Calculated properties

LaGa2, (11-20) film, approximately 8 Å thick, with Si on the outermost Ga sites; PBEsol+D3(BJ); E_vac − EF 3.90 eV
corundum V2O3 (R-3c), (0001) surface, 4.7 Å film; PBE; total magnetic moment per atom 0.80 μ_B/atom
MnCo (P-6m2, #187), (11-20) surface plane, t_film = 3.7 Å; PBEsol (remark: doubtful); E_vac − EF 4.67 eV
NbCo2Al (P4/mmm, #123), (110) surface plane, t_film = 5.9 Å; r2SCAN; average DOS within approximately ±0.2 eV of the Fermi level 0.799 states/eV per atom
WMoS2Se2 (Pm, #6), antimony-on-selenium substitution (site 1 of 4), 1/8 substitution; PBE+D3(BJ); ΔE_sub 1.91 eV
Na2PtC2 (P-3m1), neutral C vacancy, 30-atom cell; r2SCAN+rVV10; theoretical largest gap near EF 0.346 eV; theoretical electronic gap between occupied and empty levels 0.346 eV
2H-SnS2 (P-3m1, #164), sheet, 3-layer stack; HSEsol; theoretical lowest direct bandgap 2.471 eV; vs measured: bulk SnS2 (CdI2 type, P-3m1): smallest direct gap = 2.88 eV (single crystal, forbidden direct transitions, optical absorption)
V2N3 (P-3m1, #164), (10-10) surface plane, t_film = 9.6 Å; PBEsol; E_surf 2.36 J/m²
Co3Zn2O8 (P63mc), neutral Zn-on-Co antisite, 26-atom cell; optB86b-vdW (remark: doubtful: the moment doesn't fit the electron count, so bands are partly filled on this k-mesh); total magnetization of the cell 6.802 Bohr magnetons; largest atomic spin magnetic moment 0.855 Bohr magnetons
GeSiO4 (P2/c), neutral Si vacancy, 24-atom cell; PBE+D3; total magnetization of the cell 4 Bohr magnetons; largest atomic spin magnetic moment 0.511 Bohr magnetons
Pt3NiAl6 (P3m1, #156), gold-on-platinum substitution (site 2 of 3), 1/9 substitution; MACE-MPA-0 (machine-learned potential); ΔE_sub 1.50 eV
BSb (F-43m, #216); r2SCAN+D3(BJ); bulk elastic modulus 107 GPa